Calculated properties

r2SCAN+rVV10//rev-vdW-DF2 predicts that CCHCHCHC(C)CHC* → CCHC(C)CHCHCC* + H* on Ru(0001) already carrying 2.0 × 10¹⁴ CN/cm² (1.02 nm² of surface per periodic cell) (remark: not checked against measurements) has a reaction energy (each species adsorbed separately) of 0.41 eV.